Crystal; Space group; Case; experiment; Method; Theoretical band gap [eV]
monoclinic PdP2 (palladium diphosphide); C2/c; -1.6% [001] uniaxial strain; unstrained PdP2 (C2/c): band gap = 0.65 eV; HSE06; 1.06